| crystal | symmetry | theory | mean density of states in a window of roughly ±0.2 eV centred on E_F [states/eV per atom] |
|---|---|---|---|
| Ir3InAl2 | P4/mmm | hybrid DFT (HSE06) | 0.229 |